Simulation summary

With rev-vdW-DF2, we obtain for CH2CHCHCH2-precovered Ru(0001) (2.0 CH2CHCHCH2 per nm²) with adsorbed COOH (1.02 nm² cell) a smallest bond length between O of the adsorbate and Ru of the surface of 2.18 Å, a smallest bond length between C of the adsorbate and Ru of the surface of 2.02 Å, a d_max(O-C) within the adsorbate of 1.35 Å and an O–H bond length in the adsorbate of 0.98 Å.